DFT results

W3Pb (Cmcm, no. 63)
functional: r²SCAN
calculated density: 15.91 g cm⁻³
formation energy with respect to competing phases: 62 meV/atom
E_coh per atom: 6.62 eV per atom
DOS at E_F: 0.45 per eV per atom

Li2BaSn (Pmmn, no. 59)
functional: r²SCAN
calculated band gap E_g: 0.00 eV

FeMoF6 (P4122)
functional: r2SCAN+U
largest atomic magnetic moment: 4.08 μ_B
saturation magnetic polarisation J_s: 0.15 T
lowest energy among non-FM spin configurations, referenced to FM: -56 meV per magnetic atom

AgI (Fm-3m, no. 225), (211) surface
functional: r²SCAN
remark: perhaps lowered by a distortion
surface energy γ: 0.16 J m-2